Formula & Space group & Functional & Formation energy [eV/atom] \\
\hline
lanthanum magnesium arsenide LaMg$_{2}$As$_{2}$ & P$\bar{3}$m1 & r2SCAN & -1.12 \\
RbTiIO$_{6}$ & P312 & r2SCAN & -1.65 \\
CaLaFeSnO$_{6}$ & Pc & r²SCAN+U & -2.69 \\
Re$_{3}$IBr$_{8}$ & Cm & r²SCAN+rVV10 & -0.40 \\
rubidium manganese bromide Rb$_{2}$Mn$_{3}$Br$_{8}$ & R$\bar{3}$m & r²SCAN+U+rVV10 & -1.46 \\
La$_{3}$N$_{2}$Cl & P6$_{3}$/mmc & r2SCAN & -1.75 \\
ordered HfGe$_{0.5}$Si$_{0.5}$ & Amm2 & r2SCAN & -0.75 \\
La2Pd3Al2 & Cmcm & r2SCAN & -0.88 \\
Ba$_{6}$Ge$_{2}$ON & Fm$\bar{3}$m & r²SCAN+rVV10 & -1.08 \\
C$_{2}$H$_{4}$N$_{3}$O$_{4}$PZn & Pca2$_{1}$ & r²SCAN+rVV10 & -0.94 \\
intermetallic SrRhCu & C2/m & r2SCAN & -0.15 \\
lithium palladium germanide Li$_{2}$Pd$_{3}$Ge & P$\bar{3}$m1 & r2SCAN & -0.57 \\
manganese molybdenum selenide MnMoSe$_{4}$ & P$\bar{6}$m2 & r²SCAN+rVV10 & -0.64 \\
intermetallic ZrNb$_{2}$Sn & Cmcm & r2SCAN & -0.30 \\
Sc$_{3}$Cu$_{3}$GeSi$_{2}$ & P$\bar{6}$2m & r2SCAN & -0.69 \\
NiPt4Au & P4/mmm & r2SCAN & -0.04 \\
W2Ru5AlB2 & P4/mbm & r2SCAN & -0.40 \\
Ta6WAl & Pm-3 & r2SCAN & -0.11 \\
intermetallic Zr$_{6}$ZnGa & Pm$\bar{3}$ & r2SCAN & -0.23 \\
cesium manganese tin oxide Cs$_{2}$MnSnO$_{4}$ & I$\bar{4}$ & r²SCAN+U & -1.83 \\
intermetallic MnPt$_{3}$ & P6$_{3}$/mmc & r2SCAN & -0.48 \\
Sr3BiI3 & Pm-3m & r²SCAN+rVV10 & -1.70 \\
intermetallic YPt$_{2}$In & Amm2 & r2SCAN & -1.02 \\
sodium manganese tantalum sulfide Na$_{3}$Mn$_{2}$TaS$_{6}$ & C2/m & r2SCAN & -1.26 \\